{"formula": "amorphous oxide with a metal composition of In:Ga:Zn = 1:2:1", "case": "O atom (neighbours Ga at 1.83 Å (which has 4 O), Ga at 1.89 Å (4 O), Zn at 1.92 Å (4 O); 2.41 Å from the defect) at an O vacancy (charge 0; the missing O was bonded to 3 Ga; nearest metals Ga at 1.5 Å, Ga at 1.7 Å, Ga at 2.6 Å, Ga at 3.4 Å and Zn at 3.4 Å)", "xc": "HSE06 on r2SCAN geometries", "remark": "such values missed their lab check; a learned potential made the glass", "¹⁷O quadrupole coupling C_Q (eQV_zz/h) [MHz]": 5.12, "quadrupolar asymmetry parameter ηQ": 0.49}
{"formula": "non-crystalline InGaZnO4 formed by cooling at 270 kelvin per picosecond", "case": "O atom (bonded to 1 Ga and 3 Zn at 1.87 to 2.12 Å), defect-free, quenched sample 3", "xc": "r2SCAN with semicore states", "remark": "such values missed their lab check; a learned potential made the glass", "¹⁷O quadrupole coupling C_Q (eQV_zz/h) [MHz]": 2.03}
{"formula": "amorphous oxide with a metal composition of In:Ga:Zn = 2:2:1", "case": "O atom (bonded to 4 In at 2.07 to 2.32 Å), defect-free, quenched sample 4", "xc": "LAK on r2SCAN geometries", "remark": "such values missed their lab check; a learned potential made the glass", "¹⁷O quadrupole coupling C_Q (eQV_zz/h) [MHz]": 3.02}
{"formula": "amorphous Ga-Zn mixed oxide with a molar Ga-to-Zn ratio of 1:2", "case": "O atom (bonded to 3 Ga and 1 Zn; to 2 Ga and 2 Zn without the defect; 3.07 Å from the defect) at interstitial H (charge -1; as H on metal; nearest metals Zn at 1.6 Å, Zn at 1.6 Å, Zn at 2.6 Å, Zn at 2.8 Å and Zn at 3.5 Å)", "xc": "LAK on r2SCAN geometries", "remark": "such values missed their lab check; a learned potential made the glass; usually not the lowest form at this charge; includes a lasting rearrangement of the glass; the sign means little, as η is near 1", "¹⁷O quadrupole coupling C_Q (eQV_zz/h) [MHz]": 2.03}
{"formula": "amorphous In-Ga-Zn oxide (In:Ga:Zn = 2:3:1)", "case": "O atom (bonded to 2 In and 2 Ga; 3.30 Å from the defect) at an O vacancy (charge 0; the missing O was bonded to 1 In, 1 Ga and 1 Zn; nearest metals Ga at 1.4 Å, Zn at 2.0 Å, In at 2.0 Å, In at 3.3 Å and Zn at 3.4 Å)", "xc": "HSE06 on r2SCAN geometries", "remark": "such values missed their lab check; a learned potential made the glass", "¹⁷O quadrupole coupling C_Q (eQV_zz/h) [MHz]": 1.94}
{"formula": "amorphous oxide with a metal composition of In:Ga:Zn = 4:2:3", "case": "O atom (bonded to 1 Ga and 3 Zn at 1.90 to 2.09 Å), defect-free, quenched sample 6", "xc": "r2SCAN with semicore states", "remark": "such values missed their lab check; a learned potential made the glass; the sign means little, as η is near 1", "¹⁷O quadrupole coupling C_Q (eQV_zz/h) [MHz]": -2.20}
{"formula": "amorphous In-Ga-Zn oxide (In:Ga:Zn = 2:1:1)", "case": "O atom (bonded to 1 In, 1 Ga and 1 Zn; 3.61 Å from the defect) at an O vacancy holding one H (charge +1; as H on metal; the missing O was bonded to 2 In and 2 Zn; nearest metals Zn at 1.8 Å, Zn at 2.0 Å, In at 2.3 Å, In at 2.6 Å and Ga at 3.4 Å)", "xc": "r2SCAN", "remark": "such values missed their lab check; a learned potential made the glass", "¹⁷O quadrupole coupling C_Q (eQV_zz/h) [MHz]": 5.30, "quadrupolar asymmetry parameter ηQ": 0.52}
{"formula": "amorphous In-Ga-Zn oxide (In:Ga:Zn = 2:1:2)", "case": "O atom (bonded to 2 In, 1 Ga and 1 Zn; 3.92 Å from the defect) at an O vacancy (charge 0; the missing O was bonded to 3 In and 1 Ga; nearest metals Ga at 1.8 Å, In at 2.0 Å, In at 2.4 Å, In at 2.5 Å and Ga at 3.5 Å)", "xc": "r2SCAN", "remark": "such values missed their lab check; a learned potential made the glass; the sign means little, as η is near 1", "¹⁷O quadrupole coupling C_Q (eQV_zz/h) [MHz]": 0.95, "quadrupolar asymmetry parameter ηQ": 0.99}
{"formula": "amorphous oxide with a metal composition of In:Ga:Zn = 5:1:6", "case": "O atom (bonded to 3 In; to 4 In without the defect; 3.22 Å from the defect) at an O vacancy holding one H (charge +1; as H on metal; the missing O was bonded to 1 In, 1 Ga and 1 Zn; nearest metals Ga at 1.8 Å, Zn at 2.0 Å, In at 2.5 Å, Zn at 3.3 Å and In at 3.8 Å)", "xc": "r2SCAN", "remark": "such values missed their lab check; a learned potential made the glass", "¹⁷O quadrupole coupling C_Q (eQV_zz/h) [MHz]": 4.16, "quadrupolar asymmetry parameter ηQ": 0.28}
{"formula": "amorphous In-Ga-Zn oxide (In:Ga:Zn = 1:1:2)", "case": "O atom (bonded to 1 In, 1 Ga and 2 Zn; 3.23 Å from the defect) at an O vacancy (charge +2; the missing O was bonded to 1 In, 1 Ga and 2 Zn; nearest metals Zn at 2.4 Å, Zn at 2.4 Å, Ga at 2.6 Å, Zn at 3.3 Å and Ga at 3.4 Å)", "xc": "r2SCAN", "remark": "such values missed their lab check; a learned potential made the glass; includes a lasting rearrangement of the glass", "¹⁷O quadrupole coupling C_Q (eQV_zz/h) [MHz]": 3.05, "quadrupolar asymmetry parameter ηQ": 0.73}
{"formula": "amorphous oxide with a metal composition of In:Ga:Zn = 1:3:6", "case": "O atom (bonded to 2 In, 1 Ga and 1 Zn at 1.87 to 2.50 Å), defect-free, quenched sample 4", "xc": "HSE06 on r2SCAN geometries", "remark": "such values missed their lab check; a learned potential made the glass", "¹⁷O quadrupole coupling C_Q (eQV_zz/h) [MHz]": -3.64}
{"formula": "amorphous Ga-Zn mixed oxide with a molar Ga-to-Zn ratio of 1:5", "case": "O atom (bonded to 1 Ga and 2 Zn; 3.47 Å from the defect) at interstitial H (charge +1; as a hydroxyl; nearest metals Zn at 2.6 Å, Zn at 2.7 Å, Zn at 2.8 Å, Zn at 3.0 Å and Zn at 3.0 Å)", "xc": "LAK on r2SCAN geometries", "remark": "such values missed their lab check; a learned potential made the glass; includes a lasting rearrangement of the glass", "¹⁷O quadrupole coupling C_Q (eQV_zz/h) [MHz]": 3.81}
{"formula": "amorphous In-Zn mixed oxide with a molar In-to-Zn ratio of 1:3", "case": "O atom (bonded to 1 In and 2 Zn; 2.90 Å from the defect) at an O vacancy holding one H (charge +1; as H on metal; the missing O was bonded to 1 In and 3 Zn; nearest metals Zn at 2.0 Å, Zn at 2.0 Å, In at 2.4 Å, Zn at 2.4 Å and Zn at 3.2 Å)", "xc": "r2SCAN", "remark": "such values missed their lab check; a learned potential made the glass", "¹⁷O quadrupole coupling C_Q (eQV_zz/h) [MHz]": 3.91, "quadrupolar asymmetry parameter ηQ": 0.61}
{"formula": "amorphous In-Ga-Zn oxide (In:Ga:Zn = 3:1:1)", "case": "O atom (bonded to 3 In and 1 Ga; 2.88 Å from the defect) at interstitial H (charge +1; as a hydroxyl; nearest metals In at 2.4 Å, In at 2.8 Å, Zn at 2.8 Å, In at 2.8 Å and In at 2.9 Å)", "xc": "HSE06 on r2SCAN geometries", "remark": "such values missed their lab check; a learned potential made the glass; the sign means little, as η is near 1", "¹⁷O quadrupole coupling C_Q (eQV_zz/h) [MHz]": 2.52}
{"formula": "amorphous oxide with a metal composition of In:Ga:Zn = 4:1:1", "case": "O atom (bonded to 4 In; 3.27 Å from the defect) at interstitial H (charge -1; as H on metal; nearest metals In at 1.8 Å, In at 2.1 Å, Zn at 2.2 Å, Zn at 2.8 Å and Ga at 3.0 Å)", "xc": "LAK on r2SCAN geometries", "remark": "such values missed their lab check; a learned potential made the glass; the structure isn't a minimum in HSE06; usually not the lowest form at this charge", "¹⁷O quadrupole coupling C_Q (eQV_zz/h) [MHz]": -2.55}
{"formula": "amorphous oxide with a metal composition of In:Ga:Zn = 1:3:2", "case": "O atom (bonded to 1 Ga and 2 Zn at 1.81 to 1.96 Å), defect-free, quenched sample 3", "xc": "r2SCAN with semicore states", "remark": "such values missed their lab check; a learned potential made the glass; the sign means little, as η is near 1", "¹⁷O quadrupole coupling C_Q (eQV_zz/h) [MHz]": -3.59}
{"formula": "amorphous oxide with a metal composition of In:Ga:Zn = 10:1:1", "case": "O atom (bonded to 2 In and 1 Zn; 2.84 Å from the defect) at interstitial H (charge -1; as H on metal; nearest metals In at 1.8 Å, In at 1.9 Å, Ga at 3.1 Å, Ga at 3.3 Å and In at 3.3 Å)", "xc": "r2SCAN", "remark": "such values missed their lab check; a learned potential made the glass; usually not the lowest form at this charge; includes a lasting rearrangement of the glass", "¹⁷O quadrupole coupling C_Q (eQV_zz/h) [MHz]": 5.27, "quadrupolar asymmetry parameter ηQ": 0.07}
{"formula": "amorphous In-Zn mixed oxide with a molar In-to-Zn ratio of 1:1", "case": "O atom (bonded to 2 In and 2 Zn; 2.75 Å from the defect) at interstitial H (charge -1; as H on metal; nearest metals In at 1.8 Å, Zn at 2.3 Å, Zn at 2.6 Å, Zn at 2.7 Å and In at 3.2 Å)", "xc": "r2SCAN", "remark": "such values missed their lab check; a learned potential made the glass; usually not the lowest form at this charge", "¹⁷O quadrupole coupling C_Q (eQV_zz/h) [MHz]": -1.57, "quadrupolar asymmetry parameter ηQ": 0.61}
{"formula": "amorphous In-Ga mixed oxide with a molar In-to-Ga ratio of 3:1", "case": "O atom (bonded to 2 In and 1 Ga; to 3 In and 1 Ga without the defect; 1.94 Å from the defect) at an O vacancy (charge +2; the missing O was bonded to 4 In; nearest metals In at 2.0 Å, In at 2.2 Å, In at 2.3 Å, In at 3.0 Å and Ga at 3.2 Å)", "xc": "LAK on r2SCAN geometries", "remark": "such values missed their lab check; a learned potential made the glass", "¹⁷O quadrupole coupling C_Q (eQV_zz/h) [MHz]": 3.22}
{"formula": "amorphous In-Ga-Zn oxide (In:Ga:Zn = 1:1:4)", "case": "O atom (bonded to 1 Ga and 2 Zn; 3.81 Å from the defect) at interstitial H (charge -1; as a hydroxyl; nearest metals Zn at 2.2 Å, Zn at 2.3 Å, In at 2.5 Å, Zn at 2.7 Å and Zn at 2.9 Å)", "xc": "LAK on r2SCAN geometries", "remark": "such values missed their lab check; a learned potential made the glass; metals trap two of the electrons, and in HSE06 such forms are almost never as stable as charge +1; includes a lasting rearrangement of the glass", "¹⁷O quadrupole coupling C_Q (eQV_zz/h) [MHz]": 4.71}
{"formula": "Ga2O3 in the amorphous phase", "case": "O atom (bonded to 3 Ga; 3.76 Å from the defect) at interstitial H (charge -1; as H on metal; nearest metals Ga at 1.5 Å, Ga at 1.9 Å, Ga at 2.9 Å, Ga at 3.2 Å and Ga at 3.3 Å)", "xc": "r2SCAN", "remark": "such values missed their lab check; a learned potential made the glass; usually not the lowest form at this charge", "¹⁷O quadrupole coupling C_Q (eQV_zz/h) [MHz]": 6.30, "quadrupolar asymmetry parameter ηQ": 0.04}
{"formula": "amorphous oxide with a metal composition of In:Ga:Zn = 3:2:1", "case": "O atom (bonded to 2 In and 1 Ga at 1.85 to 2.25 Å), defect-free, quenched sample 1", "xc": "r2SCAN with semicore states", "remark": "such values missed their lab check; a learned potential made the glass", "¹⁷O quadrupole coupling C_Q (eQV_zz/h) [MHz]": 5.09}
{"formula": "amorphous Ga-Zn mixed oxide with a molar Ga-to-Zn ratio of 1:1", "case": "O atom (bonded to 3 Ga at 1.90 to 1.95 Å), defect-free, quenched sample 2", "xc": "HSE06 on r2SCAN geometries", "remark": "such values missed their lab check; a learned potential made the glass", "¹⁷O quadrupole coupling C_Q (eQV_zz/h) [MHz]": 6.30}
{"formula": "amorphous oxide with a metal composition of In:Ga:Zn = 5:1:3", "case": "O atom (bonded to 2 In and 1 Ga; 3.02 Å from the defect) at an O vacancy holding two H (charge 0; as two H on metals; the missing O was bonded to 3 In and 1 Ga; nearest metals Ga at 1.9 Å, In at 2.3 Å, In at 2.3 Å, In at 2.4 Å and In at 3.5 Å)", "xc": "HSE06 on r2SCAN geometries", "remark": "such values missed their lab check; a learned potential made the glass", "¹⁷O quadrupole coupling C_Q (eQV_zz/h) [MHz]": 6.24}